crystal, system, method, result
GeH4 on the bare ruthenium (0001) surface, "coverage 0.99 per nm², reacted: split into GeH (on Ru) and 3 × H (on Ru), 3 Ge-H bonds opened", r²SCAN+rVV10, shortest bond length between an Ge atom of the adsorbate and an Ru atom of the surface 2.43 angstrom; shortest bond length between an H atom of the adsorbate and an Ru atom of the surface 1.80 angstrom
GeH4 on clean RuAl(110), "coverage 1.00 per nm², reacted: split into GeH2 (on Ru) and 2 × H (on Ru), 2 Ge-H bonds opened", rev-vdW-DF2, shortest bond length between an Ge atom of the adsorbate and an Ru atom of the surface 2.50 angstrom